First-principles data

[r2SCAN+rVV10] TaLa3Sb5 (P63/mcm, hexagonal): formation energy = -1.05 eV per atom